Calculations on the gas-phase reaction Hdmap → CH3CHCHN(CH3)CH3 + H2O (Hdmap: 1-dimethylamino-2-propanol) with RPBE//PBE0-D3(BJ) (remark: not checked against measurements) yield a ΔrH(298 K) of 1.7 kJ mol⁻¹. With r2SCAN+rVV10, we obtain for the reaction O-[C4H12NSi]* + Ta(NMe2)5 → O-Ta(NMe2)4* + [C4H12NSi]NMe2 (Ta(NMe2)5 = pentakis(dimethylamido)tantalum) at a full inhibitor layer of bis(dimethylamino)dimethylsilane (bound by SiMe2(NMe2)2 + H* → SiC4H12N* + C2H7N; 0.7 per nm²) on methylated a-SiO2 slab modeling SiOCH, bearing 2.8 Si-CH3 groups and 1.4 OH groups per nm² (1.45 nm² of surface per supercell) (remark: not checked against measurements; one patch of a glass that a learned potential made; the slab may have a lower form) a ΔE, separated reactants → adsorbed products of -0.47 eV and an E(separated products) − E(separated reactants) of -0.31 eV. Calculations on the isolated neutral S–Co diatomic system (energetically lowest electronic state obtained) with scalar-relativistic r2SCAN yield a relative energy E_rel of the second-lowest vs. the lowest electronic configuration found at 1.1 Å of 0.83 eV, a relative energy E_rel of the second-lowest vs. the lowest electronic configuration found at 1.2 Å of 0.19 eV, a relative energy E_rel of the second-lowest vs. the lowest electronic configuration found at 1.3 Å of 0.02 eV, a relative energy E_rel of the second-lowest vs. the lowest electronic configuration found at 1.4 Å of 0.42 eV, a relative energy E_rel of the second-lowest vs. the lowest electronic configuration found at 1.5 Å of 0.63 eV and a relative energy E_rel of the second-lowest vs. the lowest electronic configuration found at 1.6 Å of 0.67 eV. Calculations on cleavage of hydrogen from surface-bound CH2NH2, with CHNH2 and H both staying adsorbed, on tetragonal MoSi2(112) terminated by silicon with harmonic transition-state theory on rev-vdW-DF2 (remark: this method missed its lab check on barriers; the surface itself rearranges) yield a log10 kb (s⁻¹ per site, unit coverages) at 300 °C of 2.7. Calculations on the gas-phase reaction CH3F → CH2F + H with a collision-limit estimate on CCSD(T)//PBE0-D3(BJ) with Lindemann falloff (remark: not checked against measurements) yield a log10(k_max / s⁻¹) at 300 °C in 100 Pa N2, with k_max an upper bound on the rate constant of -25.1. Calculations on the reaction H(g) + H* → H2(g) (abstraction by a radical) at a surface Si atom on 4H-SiC (11-20) surface with all dangling bonds capped by H (slab model with a 1.07 nm² lateral cell) with rev-vdW-DF2//r2SCAN+rVV10 (remark: not checked against measurements) yield an E(separated products) − E(separated reactants) of -0.88 eV, a reaction energy from separated reactants to adsorbed products, before desorption of -0.95 eV and a ΔE_des of the gaseous product of 0.07 eV. Calculations on bis(ethylcyclopentadienyl)ruthenium adsorbed on a full inhibitor layer of butylphosphonic acid (bound by BuPO3H2 + H* → PC4H10O3* + H2; 5.1 per nm²) on Si(100)-(2×1):H with one H per dimer atom (at a gas pressure of 10 Pa, in a 1.18 nm² simulation cell) with transition-state theory on optB88-vdW//r2SCAN+rVV10 (remark: not checked against measurements; with estimated vibrations) yield a log10 of the fractional coverage of physisorbed or chemisorbed intact molecules in equilibrium with the gas at 250 °C, not counting reactions of -7.1. Calculations on the reaction SiH2OH* → SiH2* + OH* on Mo(110) with RPBE//rev-vdW-DF2 yield a reaction barrier measured from the adsorbed reactant of 0.71 eV. With rev-vdW-DF2, we obtain for scission of chemisorbed Nb(CH2) into adsorbed Nb and adsorbed CH2 on Si-terminated NbSi2(10-12) a niobium-carbon distance in the activated complex (bond being broken) of 2.88 Å, a magnitude of the imaginary frequency at the transition state in the rigid-slab approximation of 82 cm^-1, a net QTAIM charge on the adsorbate in the transition state of -0.42 e and a ΔZPE‡ (forward) of -0.03 eV. With rev-vdW-DF2, we obtain for an adatom of K on free-standing monolayer 2H-MoTe2 (remark: depends on the cell's size; a carrier spreads over the cell; such values missed their lab check) a charge-state transition level (+/0) referenced to the VBM of 0.84 eV, a charge-state transition level (+/0) under the CBM of 0.27 eV and a CTL (+1/0) w.r.t. vacuum of -4.24 eV. With detailed balance with unit sticking on r2SCAN+rVV10//rev-vdW-DF2, we obtain for C2H4 on Ni(111) (remark: the same calculation in rev-vdW-DF2 missed its lab check on binding energies) a log10(k_des/s⁻¹) at 200 °C of 3.0, a log10(k_des/s⁻¹) at 300 °C of 5.3 and a log10(k_des/s⁻¹) at 400 °C of 6.9. With harmonic transition-state theory on r2SCAN+rVV10//rev-vdW-DF2, we obtain for the reaction IrF6* + Si* → IrF5* + SiF* on Si-terminated IrSi(011) (axes b < a < c) (remark: the same calculation in rev-vdW-DF2 missed its lab check on barriers; the path may rise further; only an estimate, as no saddle converged; further bonds break past the saddle) a log10 k_fwd (s⁻¹ per site, unit coverages) at 200 °C of 7.9, a log10 k_fwd (s⁻¹ per site, unit coverages) at 300 °C of 8.7, a log10 k_fwd (s⁻¹ per site, unit coverages) at 400 °C of 9.3 and a log10 kb (s⁻¹ per site, unit coverages) at 300 °C of -14.5. Calculations on the V_N–O_N pair in beta-silicon nitride (charge -1, Cs symmetry, atom: the defect's O, with 2 Si as neighbours) with r²SCAN yield a Si–O–Si bond angle of 130 deg. With r2SCAN+rVV10, we obtain for one Ar atom in amorphous SiOCN with 11 at.% H (Si40O40N18C10H14 model) (most favorable site in one cell, center to nearest glass atom 2.87 Å before insertion, shortest contact after insertion 2.86 Å for Ar–H, no thermal motion) (remark: the glass is a bond-switching model) a highest harmonic frequency of the guest (host atoms fixed) of 80 cm^-1, a harmonic vibrational frequency of the guest's 2nd highest mode with the glass atoms frozen of 50 cm^-1 and a 3rd highest harmonic normal-mode frequency of the gas species with the glass network fixed of 30 cm^-1. Calculations on the etch step (*Ge)(*Si)SiF2 + HF(g) → (*Ge)SiF3 + *SiH (HF breaking the Si-Si back bond; once the site has reacted with 1 HF) on dimerized Si0.5Ge0.5(100)-(2×1) with all dimer atoms singly capped by hydrogen (at the Si that starts bonded to F at 1.60, F at 1.61, Si at 2.35 and Ge at 2.39 Å, whose 2.35 Å bond breaks, 1.22 nm² cell) with rev-vdW-DF2//r2SCAN+rVV10 (remark: r2SCAN+rVV10 missed its lab check on barriers; one random arrangement of the alloy) yield a reaction barrier measured from the adsorbed initial state of 1.44 eV, a ΔE‡ measured from the separated reactants of 1.19 eV and a back-reaction barrier of 2.31 eV. With ωB97X-D3(BJ), we obtain for the gas-phase reaction Si(CH3)2(N(CH3)2)2 + Si(OH)(NH2)3 → Si(CH3)2(N(CH3)2)(OSi(NH2)3) + HN(CH3)2 (second reactant: a molecular model of a silanol on nitride; surface modeled: silicon nitride) a length of the reacting Si–N bond in the first reactant of 1.73 Å, a Mayer bond order of the reacting Si-N bond in the first reactant of 1.09, a Hirshfeld partial charge on the Si atom of the first reactant of 0.43 e, a r(H-O) for the reacting bond of reactant 2 of 0.96 Å and a Mayer bond order (MBO) of the reactive H–O bond in the second reactant of 0.94. Calculations on tetragonal Al3Ta (tantalum trialuminide) in I4/mmm, tetragonal (off-stoichiometric, +0.2 at.% Al, Strukturbericht D0_22) with PBEsol + dilute-defect thermodynamics (remark: the same calculation in r2SCAN missed its lab check on diffusion in compounds) yield a c-axis effective activation energy for diffusion mediated by Al vacancies at 300 °C, E_f + Em of 3.29 eV, a Q_eff ∥ c (300 °C, Al antisite-vacancy pair, formation + migration) of 5.70 eV, a Q_eff ∥ c (300 °C, Ta antisite-vacancy pair, formation + migration) of 6.55 eV, a Q_eff (Al interstitial, ∥ c, 300 °C), formation plus migration of 5.33 eV and a Q_eff (Ta interstitial, ∥ c, 300 °C), formation plus migration of 8.83 eV. Calculations on Al substituting for Ir at the asymmetric 52.2° grain boundary (3 -4 0)/(2 -11 10) (Σ75) in CsCl-type IrAl (lowest arrangement found, 2.98 antisite atoms per nm²) with PBEsol with spin–orbit coupling + Landauer transport (remark: the same calculation in r2SCAN missed its lab check on pure metals' clean boundaries; a lower structure may exist; may not be converged) yield a specific resistance of 9.42 fΩ m², a mean reflection coefficient for electrons arriving from the (3 -4 0) grain of 74.1 %, a mean reflection coefficient for electrons arriving from the (2 -11 10) grain of 74.4 % and a ballistic Landauer conductance per unit area of 0.07883 ×10¹⁵ S/m². Calculations on gaseous CoCl2 (10 Pa in 100 Pa of N2) with unimolecular rate theory on r2SCAN-D4//PBE0-D3(BJ) (remark: the same calculation in ωB97M-V missed its lab check on main-group rates; faster routes may be missing) yield a log10 of the upper limit to the total single-step unimolecular decomposition rate in s⁻¹ at 100 °C of -51.0, a log10 of the upper limit to the total single-step unimolecular decomposition rate in s⁻¹ at 200 °C of -36.7, a log10 of the upper limit to the total single-step unimolecular decomposition rate in s⁻¹ at 300 °C of -27.6 and a log10 of the upper limit to the total single-step unimolecular decomposition rate in s⁻¹ at 400 °C of -21.7. With PBE0-D3(BJ), we obtain for gaseous Mg(tBu)2 a molecular dipole moment of 0.01 D, a HOMO eigenvalue of -5.45 eV, a calculated HOMO-LUMO separation of 4.63 eV, a zero-point energy (ZPE) of 626.5 kJ mol⁻¹, a standard molar entropy S°_m(298 K) of 467 J/(mol K) and a wavenumber of the strongest IR-active mode in the harmonic approximation of 2950 cm^-1. With HSE06, we obtain for the F_O–Cu_Zn pair in wurtzite zinc oxide (charge +1, spin 1/2, about Cs symmetry, nucleus: O with 4 Zn at 1.97 to 1.98 Å, 5.05 Å from the atom with the most spin) a ¹⁷O HFC principal value Aii (lowest in magnitude) of -0.71 MHz, an intermediate-magnitude principal value of the ¹⁷O hyperfine tensor of -0.72 MHz, a principal component of A(¹⁷O) with the largest absolute value of -2.64 MHz and an A_iso^core(¹⁷O) of 0.46 MHz. Calculations on an extra La atom in amorphous SiOCN with 11% H (charge +1, mean over cells) with HSE06 on r2SCAN geometries (remark: not checked against measurements; the glass is a bond-switching model; a lower path may be missing) yield a migration barrier over 10 Å from the lowest-energy site of 3.91 eV. Calculations on the gas-phase protolysis RhCl(PF3)2 + HI → RhI(PF3)2 + HCl with ωB97X-D3(BJ) yield a length of the reacting Rh–Cl bond in the first reactant of 2.26 Å, a Mayer bond order of the reacting Rh-Cl bond in the first reactant of 0.86, a Hirshfeld partial charge on the Rh atom of the first reactant of 0.13 e, a r(H-I) for the reacting bond of reactant 2 of 1.61 Å and a Mayer bond order (MBO) of the reactive H–I bond in the second reactant of 0.99. With PBEsol, we obtain for Ca-Ta co-doped wurtzite GaN with 33.3% Ca and 16.7% Ta on the cation sites (fully relaxed Ga24Ca16Ta8N48 supercell, one special quasi-random structure) (remark: not checked against measurements) a static relative permittivity εr normal to c at constant strain of 13.35 and a static relative permittivity εr along c at constant strain of 15.38.